DFT results

- tetragonal MnMg$_{30}$BaO$_{32}$ in P4/mmm: r²SCAN+U shifted to the HSE06 gap refractive index at long wavelengths 1.73, electronic permittivity 2.99, refractive index at 589 nm 1.75, birefringence at long wavelengths 0.001, birefringence at 589 nm 0.001, Abbe number 58
- AgPtScO4 in Imma: r²SCAN shifted to the HSE06 gap refractive index at long wavelengths 2.38, electronic permittivity 5.66, refractive index at 589 nm 2.54, birefringence at long wavelengths 0.094, birefringence at 589 nm 0.112, onset of direct absorption at 1 per μm 2.66 eV
- rhombohedral WMnCeKO$_{6}$ in R3m: r²SCAN+U shifted to the HSE06 gap refractive index at long wavelengths 2.13, electronic permittivity 4.55, refractive index at 589 nm 2.22, birefringence at long wavelengths 0.047, birefringence at 589 nm 0.045, Abbe number 15
- triclinic TiPuF$_{6}$ in P$\bar{1}$: r²SCAN+U shifted to the HSE06 gap refractive index at long wavelengths 1.55, electronic permittivity 2.41, refractive index at 589 nm 1.58, birefringence at long wavelengths 0.045, birefringence at 589 nm 0.055, Abbe number 22
- monoclinic Os$_{2}$Y$_{5}$O$_{12}$ in C2/m: r²SCAN shifted to the HSE06 gap refractive index at long wavelengths 2.29, electronic permittivity 5.26, birefringence at long wavelengths 0.479, birefringence at 589 nm 1.757, onset of direct absorption at 1 per μm 1.81 eV, theoretical onset above band gap 0.39 eV
- Mg4ZnSe5 in R3m: r²SCAN+rVV10 shifted to the HSE06 gap refractive index at long wavelengths 2.15, electronic permittivity 4.64, refractive index at 589 nm 2.25, birefringence at long wavelengths 0.014, birefringence at 589 nm 0.024, Abbe number 15
- rhombohedral NiP$_{2}$O$_{7}$ in R$\bar{3}$: r²SCAN+U shifted to the HSE06 gap refractive index at long wavelengths 2.19, electronic permittivity 4.80, refractive index at 589 nm 2.50, birefringence at long wavelengths 0.088, birefringence at 589 nm 0.121, onset of direct absorption at 1 per μm 2.75 eV
- triclinic OsLi$_{8}$O$_{6}$ in P$\bar{1}$: r²SCAN shifted to the HSE06 gap refractive index at long wavelengths 1.90, electronic permittivity 3.61, refractive index at 589 nm 2.19, birefringence at long wavelengths 0.042, birefringence at 589 nm 0.584, onset of direct absorption at 1 per μm 2.07 eV
- SrRh2P2 in P3221: r²SCAN shifted to the HSE06 gap refractive index at long wavelengths 5.96, electronic permittivity 35.5, refractive index at 589 nm 3.52, birefringence at long wavelengths 0.441, birefringence at 589 nm 1.150, onset of direct absorption at 1 per μm 0.60 eV
- monoclinic C$_{13}$H$_{9}$BrF$_{5}$N in Pc: r²SCAN+rVV10 shifted to the HSE06 gap refractive index at long wavelengths 1.69, electronic permittivity 2.84, refractive index at 589 nm 1.72, birefringence at long wavelengths 0.158, birefringence at 589 nm 0.177, Abbe number 27
- monoclinic C$_{9}$H$_{11}$N$_{3}$O$_{2}$ in Cc: r²SCAN+rVV10 shifted to the HSE06 gap refractive index at long wavelengths 1.79, electronic permittivity 3.20, refractive index at 589 nm 1.85, birefringence at long wavelengths 0.386, birefringence at 589 nm 0.450, Abbe number 16
- trigonal NpCuBiO$_{6}$ in P$\bar{3}$1c: r²SCAN shifted to the HSE06 gap refractive index at long wavelengths 2.79, electronic permittivity 7.76, refractive index at 589 nm 3.64, birefringence at long wavelengths 0.018, birefringence at 589 nm 1.259, onset of direct absorption at 1 per μm 1.58 eV
- Ba2Ag2AsP in P-6m2: r²SCAN+rVV10 shifted to the HSE06 gap refractive index at long wavelengths 3.30, electronic permittivity 10.9, refractive index at 589 nm 4.21, birefringence at long wavelengths 0.600, birefringence at 589 nm 0.976, onset of direct absorption at 1 per μm 0.94 eV
- Tl2CdSiTe4 in I-42m: r²SCAN+rVV10 shifted to the HSE06 gap refractive index at long wavelengths 3.27, electronic permittivity 10.7, refractive index at 589 nm 3.93, birefringence at long wavelengths 0.073, birefringence at 589 nm 0.304, onset of direct absorption at 1 per μm 1.61 eV
- triclinic C$_{32}$H$_{32}$CuN$_{2}$O$_{10}$ in P$\bar{1}$: r²SCAN+rVV10 shifted to the HSE06 gap refractive index at long wavelengths 1.75, electronic permittivity 3.05, refractive index at 589 nm 1.80, birefringence at long wavelengths 0.316, birefringence at 589 nm 0.379, Abbe number 20
- cubic Bi$_{2}$Mg$_{6}$PN in Fm$\bar{3}$m: r²SCAN shifted to the HSE06 gap refractive index at long wavelengths 3.83, electronic permittivity 14.6, refractive index at 589 nm 4.77, onset of direct absorption at 1 per μm 1.03 eV, theoretical onset above band gap 0.06 eV, onset of direct absorption at 10 per μm 1.77 eV
- triclinic Ru$_{2}$HgKO$_{8}$ in P$\bar{1}$: r²SCAN shifted to the HSE06 gap refractive index at long wavelengths 3.51, electronic permittivity 12.3, refractive index at 589 nm 1.61, birefringence at long wavelengths 1.366, birefringence at 589 nm 1.050, onset of direct absorption at 1 per μm 0.62 eV
- monoclinic C$_{8}$H$_{7}$BrO$_{4}$ in P2$_{1}$/c: r²SCAN+rVV10 shifted to the HSE06 gap refractive index at long wavelengths 1.85, electronic permittivity 3.41, refractive index at 589 nm 1.97, birefringence at long wavelengths 0.511, birefringence at 589 nm 0.692, Abbe number 6.4
- triclinic GeCPH$_{6}$Cl$_{3}$ in P1: r²SCAN+rVV10 shifted to the HSE06 gap refractive index at long wavelengths 1.86, electronic permittivity 3.47, refractive index at 589 nm 1.92, birefringence at long wavelengths 0.075, birefringence at 589 nm 0.088, Abbe number 21
- ε-Ag2V4O11 in C2/m: r²SCAN shifted to the HSE06 gap refractive index at long wavelengths 2.49, electronic permittivity 6.21, refractive index at 589 nm 2.83, birefringence at long wavelengths 0.104, birefringence at 589 nm 0.294, onset of direct absorption at 1 per μm 2.11 eV
- tetragonal PbRaBr$_{4}$ in P4/mmm: r²SCAN+rVV10 shifted to the HSE06 gap refractive index at long wavelengths 2.01, electronic permittivity 4.05, refractive index at 589 nm 2.08, birefringence at long wavelengths 0.013, birefringence at 589 nm 0.020, Abbe number 19
- monoclinic Cd$_{2}$SO$_{6}$H$_{2}$ in C2/c: r²SCAN shifted to the HSE06 gap refractive index at long wavelengths 1.68, electronic permittivity 2.83, refractive index at 589 nm 1.70, birefringence at long wavelengths 0.020, birefringence at 589 nm 0.023, Abbe number 56
- Fe7Sb10O18Cl8 in P-1: r²SCAN+U+rVV10 shifted to the HSE06 gap refractive index at long wavelengths 2.08, electronic permittivity 4.33, refractive index at 589 nm 2.16, birefringence at long wavelengths 0.071, birefringence at 589 nm 0.087, onset of direct absorption at 1 per μm 3.33 eV
- orthorhombic Ga$_{3}$YCaO$_{7}$ in Cmm2: r²SCAN shifted to the HSE06 gap refractive index at long wavelengths 1.80, electronic permittivity 3.23, refractive index at 589 nm 1.83, birefringence at long wavelengths 0.047, birefringence at 589 nm 0.048, Abbe number 43